Simulation summary

MoMnIrGe in Imm2 by DFT-PBEsol (remark: doubtful) -> magnetic moment per atom 0.53 μB per atom
Rh4CuAl5 in P-6m2 by DFT-PBEsol (remark: without LO-TO splitting) -> ω_max(Γ) 379 cm⁻¹
BeZn2CdSe4 in P-42m by DFT-HSE06 (remark: doubtful: it includes the strain energy of another functional's geometry) -> excess enthalpy over a mechanical mixture of P-43m BeZn3Se4 and P-43m BeCd3Se4 14.50 meV atom⁻¹
elpasolite K2LiAlH6, +1.6% biaxial strain in the (001) plane by r²SCAN+D3(BJ)-ATM -> static k value 9.0
lead thiosilicate (Pb2SiS4) in P21/m by vdW-DF2 -> lowest zone-center optical phonon frequency (negative if imaginary) -55.02 cm⁻¹
Al5GaSn in P4/mmm, on the lattice of Mg5GaSn by DFT-PBEsol -> DOS within ~0.2 eV of EF 0.462 states/eV per atom
CaZn2Si2 in P63/mmc by DFT (LDA) -> E_f -0.15 eV atom⁻¹
Sr2MgIn3 in Cm by DFT-r2SCAN -> lattice constant a 11.84 Å, b lattice parameter 5.054 Å, lattice parameter c 8.183 Å, ρ 5.003 g/cc, average nearest-neighbor distance 3.124 Å, angle between the a and c axes of the conventional cell 132.5 degrees